First-principles data

ordered Ga0.5Al0.5BP2 [Amm2, no. 38] / DFT-PBEsol (remark: doubtful) / mean electronic relative permittivity: 10.69 / mean lattice thermal conductivity at 300 K: 62.95 W/(m K) / mean lattice thermal conductivity at 300 K with a single isotope of each element: 66.51 W/(m K) / long-wavelength refractive index (mean over directions): 3.269
SiGe3O8 [P1] / r2SCAN+D3(BJ)-ATM / mean electronic relative permittivity: 2.476 / long-wavelength refractive index (mean over directions): 1.574
K3Na6As2P [Immm, no. 71] / DFT-r2SCAN / mean electronic relative permittivity: 6.224 / long-wavelength refractive index (mean over directions): 2.495
Au2SbAsS4 [P1] / DFT-PBEsol (remark: doubtful) / mean electronic relative permittivity: 10.60 / long-wavelength refractive index (mean over directions): 3.256
RbIO3 [R3c, no. 161] / DFT-PBEsol (remark: doubtful: it relaxed to a cell whose proportions differ from the given one's by over 8%) / mean electronic relative permittivity: 3.920 / long-wavelength refractive index (mean over directions): 1.980 / birefringence (extraordinary less ordinary index): -0.154
Na2PdPtP2S8 [Fmmm, no. 69] / DFT-r2SCAN / mean electronic relative permittivity: 5.097 / long-wavelength refractive index (mean over directions): 2.258
Sr2IrH5 [I4mm, no. 107] / PBEsol+D3(BJ) (remark: doubtful) / mean electronic relative permittivity: 8.149 / long-wavelength refractive index (mean over directions): 2.855
Sr2AlO3H [I4mm, no. 107] / AM05 / mean electronic relative permittivity: 3.856 / long-wavelength refractive index (mean over directions): 1.964 / birefringence (extraordinary less ordinary index): 0.024
ordered Mg0.4Zn0.4Cd0.2O [Cm, no. 8] / DFT-r2SCAN / mean electronic relative permittivity: 3.872 / long-wavelength refractive index (mean over directions): 1.968
MgLiVO4 [Cmcm, no. 63] / DFT (LDA) / mean electronic relative permittivity: 3.616 / long-wavelength refractive index (mean over directions): 1.902
AuBS2 [P21, no. 4] / DFT-PBEsol (remark: doubtful) / mean electronic relative permittivity: 11.06 / long-wavelength refractive index (mean over directions): 3.325
AuCu2PS4 [I-42m, no. 121] / DFT-PBEsol (remark: doubtful) / mean electronic relative permittivity: 12.13 / long-wavelength refractive index (mean over directions): 3.483